We ran r2SCAN+rVV10 on the reaction Ti-O + NH3 → Ti-NH2 + H-O of one molecule with one Ti-O bond in a-SrTiO₃ (at one 1.78 Å bond picked as typical, with the attacked Ti bonded to 4 O, and the leaving O to 1 Ti and 3 Sr at angles of 99°, 108° and 133° to the bond, at the transition state) (remark: a learned potential made the glass; other bonds change too; the attacked bond doesn't fully break) and found that its imaginary normal-mode frequency with the remainder of the glass matrix immobilized is 381 1/cm, its Ti(attacked)–O(leaving) distance is 1.96 angstrom, its Ti–N distance (attacked atom to the molecule's N) is 2.33 angstrom, its internuclear distance r from the transferred H to the N of the attacking molecule is 1.45 angstrom and its r(leaving O···transferred H) is 1.09 angstrom.
When the aqueous oxidation of the Si-H bond of SiH(GeH₃)₂-H (a SiGe cluster model) by peracetic acid with HF (3 further explicit waters, etchant at 1 mol/L, its parts already together, one-step oxidation) is calculated with B3LYP-D4/C-PCM (remark: this method missed its lab check), the ΔG(lower → upper point) at T = 25 °C using the barrier-determining pair from ωB97M-V is 120.2 kJ/mol.
We ran PBEsol (partly with r2SCAN force constants) + T-matrix and Boltzmann transport on cobalt replacing tin (CoSn) in rutile tin dioxide (neutral, 1 unpaired electron, 1e20 defects/cm³, averaged over directions) (remark: the same calculation in r2SCAN missed its lab check; leaves out scattering by the defect's spin or reorientation; sensitive to a small gap between the defect's levels) and found that its lattice thermal conductivity κ_L at 300 K for a boundary mean free path of 20 nm is 9.44 W/(m K), its lattice thermal conductivity κ_L at 300 K for a boundary mean free path of 100 nm is 16.8 W/(m K) and its lattice thermal conductivity κ_L at 300 K for a boundary mean free path of 1000 nm is 25.6 W/(m K).
We ran rev-vdW-DF2 on an ordered monolayer of the carboxylic acid C9H18O2 (R-COOH → RCOO* + H*, R = octyl, H* on a surface anion) on unpassivated (0001) face of hexagonal La₂O₃ (remark: not checked against measurements; a small difference, which magnifies errors; at one density or more, includes a rearrangement of the surface) and found that its energy change per molecule added on taking the packing density from 2.99 to 3.74 per nm² (negative if energy is released) is -2.9 eV and its energy change per molecule added on taking the packing density from 3.74 to 4.99 per nm² (negative if energy is released) is -1.4 eV.
We ran LDA on r2SCAN+rVV10 geometries on a shorted ferroelectric capacitor with P4mm PbTiO₃(001) meeting the terminal Co plane of CoAl(001) at both interfaces (16 cation planes thick, ending in TiO2 below and PbO above, CsCl-type CoAl strained to fit the film, abrupt single-domain model, polarized away from the top interface) (remark: not checked against measurements; sensitive to spin; carriers spilled into the film in r2SCAN+rVV10, so barriers and fields reflect a pinned band edge, not the interface) and found that its electric field across the film thickness (negative when opposing the polarisation) is -2.8 MV/cm.
We ran HISS on interstitial In near the interface of amorphous SiO2 on amorphous InGaZnO4 (model 2) (3.7 Å into the amorphous SiO2 from interface 2, bonded to 4 O at charge +3, bonded to 1 O at charge +1, Fermi level at the VBM of amorphous InGaZnO4, against tetragonal In) (remark: one site in one model; includes a wider rearrangement of the stack; not converged with the cell's size; a hybrid's energy for a metal is a doubtful reference; not checked against measurements) and found that its E_form(q = +2) is -6.24 eV.
When the reaction HCOOH* → HCO* + OH* on Ir(211) precovered with 1.6 hfac per nm² (1.82 nm² cell, hfac: hexafluoroacetylacetonate) is calculated with RPBE//rev-vdW-DF2 (remark: not checked against measurements), the reaction energy with each species adsorbed separately is -0.50 eV.
When an O atom (bonded to 4 Zn; 3.14 Å from the defect) at interstitial H (charge +1; as a hydroxyl; nearest metals Zn at 2.3 Å, Zn at 2.4 Å, Zn at 2.6 Å, Zn at 2.7 Å and Zn at 2.8 Å) in In-Zn-O in the amorphous phase (In:Zn at. ratio 1:5) is calculated with r2SCAN (remark: such values missed their lab check; a learned potential made the glass; includes a lasting rearrangement of the glass), the C_Q (e²qQ/h) of ¹⁷O is -3.33 MHz and the electric-field-gradient (EFG) asymmetry η is 0.78.